DFT results

We ran r2SCAN+U with independent particles and HSE06's gap, where absorption reaches 1 per μm on MnF3 (space group C2/c) (gap: HSE06, wavelength: 589, thickness: 500) and found that its photon energy at which the absorption coefficient reaches 1 μm⁻¹ is 2.38 eV.

We ran r2SCAN with independent particles and HSE06's gap, where absorption reaches 1 per μm on Tl2Ge2S5 (space group C2/c) (gap: HSE06, wavelength: 589, thickness: 500) (remark: by direct transitions alone, 0.20 eV above the indirect gap) and found that its photon energy at which the absorption coefficient reaches 1 μm⁻¹ is 3.13 eV.

When BaY2Te4 (space group Pnma) (gap: HSE06, wavelength: 589, thickness: 500) is calculated with r2SCAN with independent particles and HSE06's gap, where absorption reaches 1 per μm (remark: 0.72 eV above the gap), the photon energy at which the absorption coefficient reaches 1 μm⁻¹ is 2.19 eV.

We ran r2SCAN with independent particles and HSE06's gap, where absorption reaches 1 per μm on La3YO6 (space group C2/m) (gap: HSE06, wavelength: 420, thickness: 500) (remark: by direct transitions alone, 0.38 eV above the indirect gap) and found that its photon energy at which the absorption coefficient reaches 1 μm⁻¹ is 5.65 eV.